{"formula": "BiK2SbO6", "sg": "R3", "xc": "GGA-PBE", "density [g/cm^3]": 4.912, "mean nearest-neighbour (NN) spacing [angstrom]": 2.172, "unit-cell parameter a [angstrom]": 5.646, "c-axis length [angstrom]": 18.55, "average bond length from Sb to its 6 closest atoms [angstrom]": 2.043, "average bond length from Bi to its 6 closest atoms [angstrom]": 2.162}
{"formula": "Pt2SSe2Te", "sg": "Cm", "case": "(010)-oriented surface, 5.7 Å film", "xc": "GGA-PBE", "electronic DOS in a window of about ±0.2 eV centered on the Fermi energy [states/eV per atom]": 0.409}
{"formula": "Al2GeSiO7", "sg": "Cm", "case": "(010)-oriented surface, 11.8 Å film", "xc": "GGA-PBEsol", "ionization energy [eV]": 7.13}
{"formula": "Ge2SiC", "sg": "P3m1", "case": "(11-20) surface, 7.2 Å film", "xc": "PBE+D3(BJ)", "remark": "doubtful: it includes the strain energy of another functional's geometry", "E_surf [J/m2]": 0.86}